[HSE06 (partly with r2SCAN force constants) + T-matrix and Boltzmann transport] β-Si3N4 [P63/m], Mg on Si's site, neutral, 2 unpaired electrons, 1e20 defects/cm³ (remark: the same calculation in r2SCAN missed its lab check; leaves out scattering by the defect's spin or reorientation; this method makes the pure crystal's conductivity far too high; the force constants are rough): mean inverse phonon lifetime at 2 THz from defect-induced force-constant changes alone = 3.9 ns⁻¹, mean inverse phonon lifetime at 3 THz from defect-induced force-constant changes alone = 46 ns⁻¹, mean inverse phonon lifetime at 4 THz from defect-induced force-constant changes alone = 97 ns⁻¹, mean inverse phonon lifetime at 6 THz from defect-induced force-constant changes alone = 330 ns⁻¹, mean inverse phonon lifetime at 8 THz from defect-induced force-constant changes alone = 220 ns⁻¹, mean inverse phonon lifetime at 12 THz from defect-induced force-constant changes alone = 170 ns⁻¹
[r²SCAN] Al-doped monoclinic Hf0.5Zr0.5O2 (P21/c) with Al on 6.25% of cation sites and charge-compensating vacancies on 1.56% of O sites, clamped to the polar phase's (111) plane at -1% biaxial strain, in its own lowest orientation, one quasi-random Hf15Zr15Al2O63 cell (remark: not checked against measurements; the monoclinic phase is strongly distorted): total energy difference with respect to the Pca2_1 ferroelectric film = -11.3 meV per formula unit
[r2SCAN+rVV10] one Sn atom on substrate-free monolayer 1H-WSe2 with a W-centred vacancy including three of its first-shell Se atoms (cut from the top face), where it lands from below: Bader charge of Sn = 0.52 e, μ_Sn (Hirshfeld) = 0.00 μB, total magnetic moment = 0 μB, minimum Sn–W distance = 2.82 Å
[DD-RSH-CAM] ZnInGaO4 [R3m], K on Zn's site (remark: a lower state may be missing; the carriers may be the host's own; a charge may not be stable; a further charge may be stable; this method missed its lab check): highest thermodynamically stable charge state = 1 e
[ωB97M-V//PBE0-D3(BJ)] gas-phase reaction InF3 + H2S → InF2(SH) + HF (remark: not checked against measurements): enthalpy of reaction at 298 K = -47.6 kJ/mol, Gibbs free energy change of the reaction at 298 K and 1 bar = -48 kJ/mol, Gibbs free energy change of the reaction at 500 K and 1 bar = -49 kJ/mol, Gibbs free energy change of the reaction at 700 K and 1 bar = -50 kJ/mol
[r²SCAN] amorphous Ga-Zn oxide (Ga:Zn = 2:1), Zn atom (bonded to 4 O; 2.54 Å from the defect) at interstitial H (charge +1; as a hydroxyl; nearest metals Zn at 2.2 Å, Zn at 2.4 Å, Zn at 2.5 Å, Ga at 2.7 Å and Zn at 2.9 Å) (remark: such values missed their lab check; a learned potential made the glass): ⁶⁷Zn quadrupolar coupling constant C_Q = 23.1 MHz, quadrupolar asymmetry parameter η_Q = 0.87
[ωB97M-V//ωB97X-D3(BJ)] reaction SiH(OH)2⁺(g) → Si(OH)2(g) + H⁺(g) (remark: not checked against measurements): energy of dissociation at 0 K = 8.29 eV
[a mean-field microkinetic model on optB88-vdW//rev-vdW-DF2 (worse than guessing on published processes)] three-pulse thermal ALD process for MoSi2 with MoI4 first, SiCl4 second and H2 third on Si-terminated tetragonal MoSi2(112), doses: 10 Pa for 2 s then 100 Pa for 10 s then 100 Pa for 10 s, with 5 s purges (remark: this model missed its lab check; growth from the precursor alone may be false; no growth of MoSi2; that may be false, as this functional puts deposition too far uphill; not yet steady): net Mo deposition per ALD cycle at 300 °C = 0.14 atoms/nm², net Si deposition per ALD cycle at 300 °C = 0.00 atoms/nm²
[HSE] oxygen interstitial defect in a-In-Zn-O, In/Zn = 5/1, at a site where it rests at charge 0 as a peroxide ion, with O bonded to In at 2.11 Å, In at 2.17 Å, and O bonded to In at 2.12 Å, In at 2.16 Å (remark: a learned potential made the glass; not checked against measurements, and a related check on crystals missed; a single hole may be bound too weakly; one site in one model; includes a lasting rearrangement of the glass; a lower form of another sort isn't counted): correlation energy U = -1.68 eV
[r²SCAN] hydrogen interstitial defect in a-Ga-Zn-O, Ga/Zn = 1/5, charge +1, as a hydroxyl whose O is bonded to Ga at 1.89 Å, Zn at 2.00 Å, Zn at 2.09 Å, with the next O 1.54 Å from H (remark: a learned potential made the glass; this method's wavenumbers just missed their lab check): ν_O-H (harmonic) = 2660 1/cm, bond length d(O-H) = 1.019 Å, Bader charge of H = 0.64 e
[r2SCAN+rVV10] wurtzite GaN (11-20) slab model (space group P63mc, 10 cation layers, no substrate), with 1 HCl taken up on each face per 29 Å² cell (remark: the same calculation in HSE06 missed its lab check; sensitive to the arrangement of H; the k-mesh can miss a band edge): ionisation energy I from bulk E_v (mean of top and bottom faces) = 7.19 eV
[ωB97M(2)//PBE0-D3(BJ)] gas-phase reaction AlMe2(SiCl3) → AlMe2 + SiCl3 (remark: not checked against measurements): enthalpy of bond dissociation at 298 K = 311.9 kJ/mol